Crystal	Space group	Theory	Remark	Magnetic moment [μB/atom]
TiCrGe	Pnma	r²SCAN	-	0.00
Al2ZrS5	C2/m	r2SCAN+rVV10	-	0.00
Mg2In2S5	P-3m1	r2SCAN+rVV10	-	0.00
CuAlSn2	P21	r²SCAN	-	0.00
Li2Si2O5·10H2O	Aea2	r2SCAN+rVV10	-	0.00
ScCoBi7	P3	r2SCAN+rVV10	-	0.20
Mn2FeMoO6	P1	r2SCAN+U	-	0.40
CaNiMoO4(O2)	P-1	r2SCAN+U	-	0.00
PtSi2O6	P42/mnm	r²SCAN	-	0.00
Y9C	C2221	r²SCAN	-	0.65
FeSc2TaS6	P31m	r2SCAN+rVV10	-	0.00
TiMn	Pm-3m	r²SCAN	the magnetic order is undecided	0.47